At the one-shot HSE06 on r2SCAN+rVV10 orbitals and geometries level, a free-standing (101) film of 4 cation layers cut from polar orthorhombic (Pca21) Hf0.5Zr0.5O2 (polar axis c, Hf and Zr in alternate planes, with 1 × (OH⁻ added on the positive face and H⁺ added on the negative face) per 37 Å² cell) (remark: not checked against measurements) shows an E<sub>surf</sub> (mean of both faces, relative to the crystal and free H2O at 0 K) of 1.17 J/m², an E − E<sub>ref</sub> (ref.: bulk monoclinic P21/c with isolated H<sub>2</sub>O at 0 K) of 736.7 meV per cation, a bulk energy of the parent phase with respect to monoclinic P21/c bulk of 66.1 meV per cation and an adsorption energy ΔE<sub>ads</sub> of H<sub>2</sub>O on the bare slab, normalized per pair of surface charges added (negative if stabilizing) of -2.429 eV. At the r2SCAN on r2SCAN+rVV10 geometries level, a slab model of the tetragonal ZrO<sub>2</sub> (110) surface (P42/nmc, free-standing, 6 cation layers) (orientation given for a 3.6 × 3.6 × 5.2 Å bulk cell, each surface carrying 1 adsorbed HF per 26 Å²) (remark: not checked against measurements; it may have no barrier to the lower form; only metastable) shows an E<sub>surf</sub> (mean of both faces, relative to the crystal and free HF at 0 K) of 0.48 J/m², an E − E<sub>ref</sub> (ref.: bulk monoclinic P21/c with isolated HF at 0 K) of 212.8 meV per cation and an E<sub>ads</sub> per HF on the clean slab (negative if exothermic) of -2.296 eV. According to r2SCAN+rVV10, a slab model of the tetragonal HfO<sub>2</sub> (110) surface (P42/nmc, free-standing, 8 cation layers) (Miller indices refer to a 3.6 × 3.6 × 5.2 Å cell, 2 O per 26 Å² cell on each surface replaced by 2 F each) (remark: not checked against measurements; it may have no barrier to the lower form; only metastable) has an E<sub>surf</sub> (mean of both faces, relative to the crystal and free HF and H2O at 0 K) of -1.49 J/m², an E<sub>rel</sub> w.r.t. bulk monoclinic P21/c, HF(g) and H<sub>2</sub>O(g) at 0 K of -175.4 meV per cation, a ΔE<sub>rxn</sub> per O exchanged for 2 F (clean-slab reference, HF consumed, H<sub>2</sub>O formed, negative if favored) of -2.962 eV, a relative energy (vs. this slab's lowest-energy structure found) of 62 meV per cation, an absolute difference in E<sub>vac</sub> between the top and bottom surfaces of 0.03 eV and an ionisation energy minus that of the adsorbate-free film (taken from the bulk valence band edge, mean of both sides) of -0.04 eV.